DFT results

* Lu₂Au₂Sn [P4₂/mnm, tetragonal], (100) slab, 11.6 Å thick layer: HSE06 average DOS within approximately ±0.2 eV of the Fermi level 0.491 states/eV per atom
* BaPt₂Al₂ [P4/nmm, tetragonal]: PBEsol calculated band-gap energy 0.00 eV